DFT results

| compound | space group | method | shear modulus [GPa] | Young's modulus [GPa] | lab value |
|---|---|---|---|---|---|
| shandite-type Ni₃Sn₂S₂ | - | r²SCAN+rVV10 | 44 | 113 | - |
| C1 Ga1 Zr3 | No. 63 | r2SCAN | 94 | 230 | - |
| P | P-3m1 | r²SCAN+D4 | 29 | 68 | P (white, I-43m): shear modulus 1.77 GPa, Young's modulus 4.61 GPa |
| Ca2 Rh1 Sr1 | No. 62 | r2SCAN | 13 | 33 | - |
| Hf1 Ni12 Zn3 | No. 123 | r2SCAN | 83 | 219 | - |
| graphite (C) | P63/mmc | r²SCAN+rVV10 | 121 | 291 | shear modulus 9.7 GPa (graphite, polycrystal, 298 K, isotropic graphite, extrapolated to zero porosity), Young's modulus 1000 GPa (graphite, single crystal, whisker, tensile modulus along whisker axis) |
| Co4ZnGa11 | P2/m | r2SCAN | 67 | 169 | - |
| SrZnO2 | Pnma | r²SCAN+rVV10 | 55 | 141 | - |